First-principles data

Calculations on polar orthorhombic HfO2 (space group 29) with cation-site Sr at 6.25% and compensating O vacancies on 3.12% of the O sublattice (epitaxially strained to the (001) plane of the polar phase at -2% biaxial strain, in its own lowest-energy orientation, single Hf30Sr2O62 SQS) with r²SCAN+rVV10 yield a volume per cation site of 33.48 Å³ and a mean in-plane stress (positive if tensile) of -1.3 GPa. With r²SCAN+rVV10 on rev-vdW-DF2 geometries, we obtain for an ordered monolayer of the silanetriol C12H28O3Si (O-H* + R-Si(OH)3 → O-Si(OH)2R* + H2O, R = dodecyl) on hydroxylated monoclinic HfO2(-111), with 2.3 terminal OH and 2.3 bridging OH per nm² (2.29 molecules per nm², 1 per cell) (remark: this kind of calculation missed its lab check; such changes were mostly too negative; the silanes aren't cross-linked; protons moved, so the layer isn't quite the equation's product; includes a rearrangement of the surface) a change in work function on coating (the step in the vacuum level, with no band bending) of -1.32 eV. Calculations on the reaction Zr* + 4 F* + 4 Hacac(g) → Zr vacancy + Zr(acac)4(g) + 4 HF(g) at a top Zr atom (originally bonded to 6 F; already out on the surface, 6.4 Å from its lattice site) on fluorine-terminated m-ZrO2(-111) with a F surface density of 18.0 nm⁻² (1.33 nm² supercell with the surface rebuilt) with r²SCAN+rVV10 (remark: this method missed its lab check on which materials etch; the surface has many rebuilt forms, and lower ones may exist; the surface is metastable, as it has a lower form) yield an overall reaction energy per atom removed of 2.60 eV. With PBEsol ΔSCF on r²SCAN+rVV10 geometries, we obtain for a surface Zn atom (bonded to 5 O, and to Cl of the adsorbate; 1.0 Å below the adsorbate-free surface's top heavy atom) beside intact adsorbed BCl3 on (0001) face of wurtzite-structure ZnO after hydroxylation, carrying 5.6 OH bridges per nm² (adsorption density 0.92 nm⁻²) (remark: its lab check passed, but had no case like this; the slab has an unscreened polarization field; the slab's own field lowers the top's lines by roughly 0.2 eV against the substrate's; at best metastable, as a reacted form is lower; a bond of the surface opens) a core-level Zn 2p3/2 binding-energy shift (relative to the substrate's own line) of -0.10 eV. With rev-vdW-DF2//r²SCAN+rVV10, we obtain for the reaction La* + 3 Cl* + 3 C2H6(g) → La vacancy + La(C2H5)3(g) + 3 HCl(g) at a top La atom (originally bonded to 8 Cl) on LaCl3 surface with (10-10) orientation (surface unit cell of 1.96 nm²) (remark: r2SCAN+rVV10 missed its lab check on which materials etch) an overall reaction energy per atom removed of 12.43 eV. With rev-vdW-DF2, we obtain for an ordered monolayer of the carboxylic acid C5H10O2 (R-COOH → RCOO* + ½ H2, R = butyl) on bare CoSi2(111), ending in a Si-Co-Si trilayer (grafting density 4.1 molecules/nm², 2 per simulation cell) (remark: this kind of calculation missed its lab check; such tilts were far too large) a mean tilt of the tails from the surface normal of 45.5 degrees. With LAK on r²SCAN geometries, we obtain for an O atom (bonded to 2 In, 1 Ga and 1 Zn; 3.89 Å from the defect) at interstitial H (charge -1; as a hydroxyl; nearest metals Ga at 2.3 Å, Ga at 2.5 Å, In at 2.6 Å, In at 3.1 Å and In at 3.2 Å) in amorphous 3:2:1 indium-gallium-zinc oxide (remark: such values missed their lab check; a learned potential made the glass; metals trap two of the electrons, and in HSE06 such forms are almost never as stable as charge +1; includes a lasting rearrangement of the glass) a quadrupole coupling C_Q of ¹⁷O of -3.24 MHz. With LAK on r²SCAN geometries, we obtain for an H on metal at interstitial H (charge -1) in low-density amorphous InGaZnO4 (5.53 g/cm³) (remark: such values missed their lab check, which had only other elements; a learned potential made the glass; some sites include a lasting rearrangement of the glass; most sites probably have a lower form) a size of the quadrupole coupling C_Q of ²H (mean over 32 sites) of 0.060 MHz, a size of the quadrupole coupling C_Q of ²H (lowest of 32 sites) of 0.030 MHz, a size of the quadrupole coupling C_Q of ²H (highest of 32 sites) of 0.090 MHz, a scatter (1σ) of the size of the quadrupole coupling C_Q of ²H (over 32 sites) of 0.017 MHz and a size of the quadrupole coupling C_Q of ²H (mean over the 4 sites where it's bonded to 1 Ga) of 0.086 MHz. Calculations on vanadium diffusing by the vacancy mechanism in ruthenium aluminide (space group Pm-3m) (substituting for Al, as a complex with a vacant Al site) with DFT (r2SCAN) (remark: not checked against measurements; a lower, disordered structure isn't counted; a lower path may be missing; activation energies built on it missed their lab check) yield a migration barrier (in all three dimensions) of 3.72 eV and a top of the highest hop in which the guest moves (above the lowest guest-vacancy pair) of 3.72 eV. Calculations on the removal of one surface atom as NF3(g) on initially bare ZrN(100), after replacing 1.2 N per nm² by 3 F each (0.84 nm² cell) with RPBE//r²SCAN+rVV10 (remark: not checked against measurements; an upper bound) yield a removal energy (at the easiest site found, with any ligands taken from the surface) of 15.32 eV. With HISS, we obtain for the C_Si–Cr_i center in diamond cubic silicon (space group Fd-3m) (net magnetization 5 μB (q = +1), 4 μB (q = 0), metastable geometry for q = +1) (remark: the pair isn't bound at some charges; a lower electronic state isn't ruled out; this method missed its lab check) a transition level above valence band (+1/0) of 0.63 eV and a transition level below conduction band (+1/0) of 0.79 eV. Calculations on a t-ZrO2 (110) slab in vacuum (P42/nmc, 6 cation layers) (top and bottom surfaces each with 2 NH3 added per 26 Å², Miller indices of the 3.6 × 3.6 × 5.2 Å cell) with HSE06 on r²SCAN+rVV10 geometries (remark: not checked against measurements; the bare film is only metastable; it may have no barrier to the lower form; sensitive to the arrangement of H; only metastable) yield a change in ionisation energy from the bare film (from the bulk band edge, mean of both faces) of -2.68 eV. Calculations on the gas-phase protolysis In(CH3)2I + HI → In(CH3)I2 + CH4 with transition-state theory with Eckart tunneling on PBE0-D3(BJ)//ωB97X-D3(BJ) (remark: the same calculation in ωB97M-V missed its lab check on rates) yield a log10 of the rate constant in cm³ molecule⁻¹ s⁻¹ (100 °C, high-pressure limit) of -16.2, a log10 of the rate constant in cm³ molecule⁻¹ s⁻¹ (200 °C, high-pressure limit) of -15.6, a log10 of the rate constant in cm³ molecule⁻¹ s⁻¹ (300 °C, high-pressure limit) of -15.2 and a log10 of the rate constant in cm³ molecule⁻¹ s⁻¹ (400 °C, high-pressure limit) of -14.9. Calculations on the etch step (*O)SiF3 + HCl(g) → *OH + SiClF3(g) (HCl breaking the last Si-O back bond; once the site has reacted with 2 HF; the site also has a dative bond to *NH2) on amorphous Si2N2O with 1.7 NH2, 3.4 OH and 3.4 NH per nm² (at the Si that starts bonded to F at 1.64, F at 1.64, F at 1.67, N at 1.75 and O at 1.77 Å, whose 1.77 Å bond breaks, 1.18 nm² cell) with r²SCAN+rVV10 (remark: not checked against measurements; includes a rearrangement after desorption; its edge-sharing tetrahedra may be unusually reactive; one patch of a glass that a learned potential made; one site of one small amorphous model; the by-product is still bonded; the reference surface relaxed to a lower form; the surface is metastable, as it has a lower form) yield a desorption energy of the gaseous product of -0.13 eV. With DD-PBE0 on HSE06 geometries, we obtain for Mn on Si's site in zinc-blende SiGe (space group F-43m) (an ordered alloy, charge -1, spin 2, about Cs symmetry, nucleus: Ge with 3 Si at 2.36 to 2.40 Å and 1 Mn at 2.47 Å, 2.47 Å from the atom with the most spin, mean of 2 alike) (remark: may be spin-contaminated) a net spin on the atom (in its Voronoi cell) of -0.017 electrons. With DD-PBE0 on HSE06 geometries, we obtain for the S_N–V_Al center in wurtzite aluminum nitride (space group P63mc) (charge -1, spin 1/2, about C1 symmetry, nucleus: S with 3 Al at 2.21 to 2.24 Å, part of the defect, 3.0 Å from the atom with the most spin) a quadrupole coupling eQVzz/h of ³³S of 3.82 MHz and a net spin on the atom (in its Voronoi cell) of 0.043 electrons. Calculations on interstitial F in ZrSi2 (space group Cmcm) (most stable site, F next to 1 Si and 1 Zr, F taken from HF with release of H2) with r²SCAN+rVV10 on rescaled r²SCAN geometries (remark: not checked against measurements) yield a solution energy (without zero-point energy) of 1.85 eV and a solution energy (with zero-point energy from r2SCAN) of 1.81 eV. With transition-state theory with Eckart tunneling on PBE0-D3(BJ)//ωB97X-D3(BJ), we obtain for Rh(C2H4)2Cp + CH3CH2OH → Rh(CH3CH2O)(C2H4)2 + CpH (gas phase) (remark: the same calculation in ωB97M-V missed its lab check on rates) a log10 of the rate constant in cm³ molecule⁻¹ s⁻¹ (100 °C, high-pressure limit) of -33.4, a log10 of the rate constant in cm³ molecule⁻¹ s⁻¹ (200 °C, high-pressure limit) of -29.7, a log10 of the rate constant in cm³ molecule⁻¹ s⁻¹ (300 °C, high-pressure limit) of -27.2 and a log10 of the rate constant in cm³ molecule⁻¹ s⁻¹ (400 °C, high-pressure limit) of -25.5. Calculations on Hf on Al's site next to Hf on Al's site in alpha-Al2O3 (space group R-3c) (charge +1, spin 1/2, about D3 symmetry, nucleus: O with 2 Al at 1.87 Å and 2 Hf at 2.15 Å, 2.15 Å from the atom with the most spin, mean of 3 alike) with r²SCAN on HSE06 geometries (remark: in a test radical the isotropic part was over 25% off the all-electron value) yield an isotropic ¹⁷O hyperfine coupling a of -15.2 MHz and an axial ¹⁷O hyperfine coupling b (A∥ = a + 2b) of -5.70 MHz. Calculations on Te on P's site at the Ga core of the Lomer edge dislocation in GaP (space group F-43m) (Burgers vector 1/2⟨110⟩, line along ⟨110⟩, glide plane (001), core structure: 5/7 ring, one defect per 15.4 Å of line) with DFT (r2SCAN) (remark: this method missed its lab check in Si; includes the potential of a charged line, which depends on the cell; the crystal between the cell's cores is strongly sheared) yield a binding energy to the dislocation (positive if they attract, Fermi level 0.34 eV above the valence band) of 1.30 eV and a binding energy to the dislocation (positive if they attract, Fermi level 1.14 eV above the valence band) of 1.30 eV. Calculations on N_C + H near the 4H-SiC/SiO2 interface (polar faces) (d = 3.9 Å into 4H-SiC, interface 1: SiO2/Si-face 4H-SiC(0001)) with hybrid DFT (HSE06) (remark: one site in one model; this method missed its lab check) yield an isotropic Si-29 hyperfine coupling of the atom with the most spin (charge state +1) of -204.7 MHz. Calculations on the aqueous cleavage of the Ge-Ge bond of Ge(GeH3)3-GeH3 (a cluster model of germanium) by HF2⁻ with NH4⁺ (3 further explicit waters, etchant at 1 mol/L, its parts already together, direct path with no adduct) with ωB97M-V/C-PCM//B3LYP-D4 (remark: this method missed its lab check; ωB97M-V's barriers for Ge and SiGe are far above those from measured etch rates) yield a Gibbs energy barrier at 25 °C (largest rise from the reactants or any minimum reached first) of 177.2 kJ/mol and a log10 of the Eyring rate per bond in s⁻¹ (25 °C, 1 mol/L of preassociated etchant) of -18.2. With PBEsol on HSE06 geometries, we obtain for an O vacancy with added 2 F (charge 0; 0.9 Å into the amorphous SiO2 from the interface at the Ga face (0001) of GaN; nearest its centre are F at 1.1 Å, F at 1.5 Å and Si at 2.0 Å) in a stack of SiO2/GaN stack with interfaces on the polar GaN faces (remark: atoms' shifts narrowly missed their lab check; one small model of the interface) an initial-state N 1s binding-energy shift caused by the defect (one atom 3.1 Å from the defect's centre) of -0.16 eV, an initial-state Ga 2p binding-energy shift caused by the defect (one atom 3.2 Å from the defect's centre, the lower in value of 2 sorts there) of 0.02 eV, an initial-state Ga 2p binding-energy shift caused by the defect (one atom 3.2 Å from the defect's centre, the higher in value of 2 sorts there) of 0.23 eV, an initial-state O 1s binding-energy shift caused by the defect (one atom 3.2 Å from the defect's centre) of 0.03 eV, an initial-state O 1s binding-energy shift caused by the defect (one atom 3.3 Å from the defect's centre) of 0.03 eV and an initial-state N 1s binding-energy shift caused by the defect (one atom 3.4 Å from the defect's centre) of 0.07 eV. Calculations on SnS-type PbGeTe2 monolayer, GeTe side up and PbTe side down (coherent polarization reversal at fixed lattice) with HSE06 on r²SCAN+rVV10 geometries (remark: not checked against measurements; not at this method's own saddle) yield a switching barrier of 92.95 meV per 4-atom cell.